formula & symmetry & case & method & remark & mean nearest-neighbour distance [Å] & film thickness t from the outermost nuclear positions [Å] & shortest interatomic distance d_min [Å] \\
\hline
B6 Sc2 Ti1 (10-10) surface & No. 191 & 9.3 Å thick & r2SCAN meta-GGA & - & 1.951 & 8.035 & 1.609 \\
Ba1 Si1 Zn1 (11-20) surface & No. 194 & 8.6 Å thick & r2SCAN meta-GGA & - & 2.679 & 6.904 & 2.337 \\
Mo1 V6 (11-20) surface & No. 148 & 16.7 Å thick & r2SCAN meta-GGA & - & 2.503 & 15.58 & 2.425 \\
Ca1 Ni1 Si2 (11-20) surface & No. 194 & 5.8 Å thick & r2SCAN meta-GGA & - & 2.469 & 4.022 & 2.264 \\
Co2 Cr1 Ir1 (001) surface & No. 63 & 4.0 Å thick & DFT (PBEsol) & doubtful & 2.393 & 1.977 & 2.391 \\
Hf1 N5 Y4 (110) surface & No. 87 & 16.0 Å thick & r2SCAN meta-GGA & - & 2.289 & 14.83 & 2.099 \\
C2 N3 Ti3 Zr2 (100) surface & No. 12 & 13.5 Å thick & r2SCAN meta-GGA & - & 2.098 & 12.31 & 1.966 \\
HfNb2MoC4 & C2/m & (010) surface, 4.7 Å film & r2SCAN meta-GGA & - & 2.126 & 3.215 & 2.079 \\